First-principles data

Compound	Space group	Functional	Remark	Mixing energy relative to ZnO and ZnS in the R3m structure [meV per atom]
Zn6S5O	Pm	LDA	doubtful: it includes the strain energy of another functional's geometry	60.96